DFT-LDA run on NbCu (space group Pm-3m) (remark: doubtful: it includes the strain energy of another functional's geometry) finished: ΔEf = 0.20 eV per atom
MS2 run on As2O3 (space group P-421c) (remark: doubtful) finished: hole effective mass mh* harmonically averaged over directions = 2.306 m₀